DFT results

Q: What does HISS give for Pt2PdCu3 (P4/mmm)?
A: The DOS near E_F (about ±0.2 eV) is 0.319 states/eV per atom.

Q: What does HSE12s give for Zr6C2B (P-31m) (in the Zr6C2N lattice)?
A: The DOS near E_F (about ±0.2 eV) is 0.497 states/eV per atom.

Task: estimate the optB88-vdW result for Cu2GeSSe2 (Imm2).
Answer: DOS near E_F (about ±0.2 eV) 0.192 states/eV per atom

Task: estimate the WC result for ZrAgInAl (Pmmm) (in the ZrZnInAl lattice).
Answer: DOS near E_F (about ±0.2 eV) 0.379 states/eV per atom and mean Fermi velocity ⟨v_F⟩ 5.790 10⁵ m/s